First-principles data

O vacancy with extra NH, near the a-HfO2/a-In2O3 interface, 1.3 Å deep in a-In2O3, measured from interface 1
functional: HSE06
remark: one site in one model; one charge is only metastable; the glass itself may hold the carrier; the passivant doesn't stay bonded at the defect; the defect moves or rebonds away from this site; a nearby site is lower; a lower state of another sort isn't counted; includes a wider rearrangement of the stack; an unsure charge correction; its depth differs with its charge; this method missed its lab check
transition level above valence band of amorphous In2O3 (+5/+4): 2.80 eV